First-principles data

## rutile-structured GeO₂ (110) surface without adsorbates, etch step *GeF3 + HF(g) → *GeF3-F + H (on 1 O) (HF splitting its H-F bond; once the site has reacted with 3 HF), 1.07 nm² slab model
r2SCAN+rVV10 results
remark: sensitive to the slab's thickness; charges from the smooth valence density
net charge of the gas-derived atoms from Bader analysis of the adsorbed product state: -0.05 e

## clean InP(110) surface, reaction Ga(C2H5)3(g) → Ga(C2H5)2* + C2H5* (dissociative adsorption; Ga(C2H5)2 goes to the P atom and C2H5 to the In atom) at two bonded surface atoms (bare In and bare P), lateral cell size 1.47 nm²
r2SCAN+rVV10 results
remark: charges from the smooth valence density
total Bader charge of the atoms that came from the gas, at the transition state: 0.00 e
adsorbed-product Bader charge summed over the atoms from the gas: 0.02 e

## clean (110) facet of GaAs, etch step SOCl2(g) → Cl (on 1 Ga) + SOCl (on 1 As) (SOCl2 breaking its S-Cl bond), 1.35 nm² slab model
r2SCAN+rVV10 results
remark: charges from the smooth valence density
total Bader charge of the gas-derived atoms at the transition state: -0.30 e
net charge of the gas-derived atoms from Bader analysis of the adsorbed product state: -0.83 e